According to HSE06//r²SCAN+rVV10, Ge(111), with one H on each top Ge atom (1.25 nm² cell) has a VBM of the upper half of the slab vs. vacuum of -4.70 eV and a LUMO level of the upper half of the slab relative to vacuum of -3.52 eV.